Simulation summary

r2SCAN meta-GGA run on orthorhombic IrSi (space group Pnma, #62), P at a vacancy trap on the Si sublattice, 6 Ir and 2 Si around the phosphorus atom finished: shortest P-Ir interatomic distance = 2.35 Å, shortest P-Si interatomic distance = 2.75 Å, off-centre distance of phosphorus from the closest ideal silicon site (vacated) = 0.01 Å